According to DFT (r2SCAN), Co1 Ge1 Hf1 in Pnma has a crystallographic density Dx of 11.35 g/cm^3, a formation energy ΔEcp relative to the most competing phases of -75 meV atom⁻¹, an atomization energy per atom of 5.62 eV/atom and a total density of states (TDOS) at EF of 0.41 per eV per atom. At the hybrid DFT (HSE06) level, ZnGe5As2 in P2 shows a calculated Eg of 0.54 eV. According to PET-OMAD, Reuss's bound at 300 K (on a structure that the potential relaxed and DFT didn't), In1 K1 Te2 in I4/mcm has a MLIP-predicted bulk modulus (Reuss average) at 300 K of 17 GPa. At the r2SCAN+U level, Ce1 Gd1 O6 Sc2 in P2_1/m shows a crystallographic density Dx of 6.25 g/cm^3 and a formation energy ΔEcp relative to the most competing phases of 6 meV atom⁻¹. At the hybrid DFT (HSE06) level, As1 B1 O6 Ti1 in C2 shows a mean atomic volume of 11.1 A^3/atom. According to r2SCAN+U, MgCo2O4 in Fd-3m has a mean atomic volume of 9.4 A^3/atom. At the r2SCAN+rVV10 level, As2 S1 in P2_1/m shows a crystallographic density Dx of 4.18 g/cm^3, a formation energy ΔEcp relative to the most competing phases of 63 meV atom⁻¹ and an atomization energy per atom of 3.11 eV/atom. At the DFT-PBE level, dolomite-type TmCr(BO3)2 shows a formation enthalpy of -2.64 eV/atom.